According to HSE, a pair made of N on the O site and N on the O site (NO–NO) in sinoite (disilicon dinitride oxide) (charge -1, spin 1/2, about Cs symmetry, nucleus: Si with 1 O at 1.62 Å and 3 N at 1.72 to 1.73 Å, 3.14 Å from the atom with the most spin, mean of 2 alike) (remark: this charge is never the stable one; the isotropic part lacks core polarization) has an eigenvalue of A(²⁹Si) closest to zero of 0.17 MHz, a middle principal silicon-29 HFC value by magnitude of 1.34 MHz and a largest-magnitude principal value of the ²⁹Si hyperfine tensor of 1.53 MHz. At the r²SCAN level, a Se dopant on a C site (SeC) in 4H-carborundum (polytype 4H, defect charge 0, C position with 4-fold Si coordination at 1.88-1.90 Å) (remark: such values missed their lab check) shows an initial-state C 1s core-level binding-energy shift relative to the perfect crystal (single atom 3.0 Å from the defect center, lower value of the 2 inequivalent sites at that distance) of -0.16 eV, a mean C 1s BE shift vs. defect-free bulk in the initial-state approximation (2 atoms 3.0 Å from the defect centre, higher-valued of 2 groups at this distance) of -0.10 eV, an initial-state ΔE_B(C 1s) w.r.t. perfect crystal (avg. of 4 atoms at r = 3.1 Å from defect center, lower-valued of 2 site types at this r) of 0.24 eV, an initial-state C 1s core-level binding energy shift relative to the pristine crystal for an atom 3.1 Å from the defect center (higher value of 2 inequivalent site types at that distance) of 0.28 eV, an initial-state ΔE_B(C 1s) w.r.t. perfect crystal (avg. of 3 atoms at r = 3.2 Å from defect center, lower-valued of 2 site types at this r) of 0.31 eV and an initial-state C 1s core-level binding energy shift relative to the pristine crystal for an atom 3.2 Å from the defect center (higher value of 2 inequivalent site types at that distance) of 0.34 eV.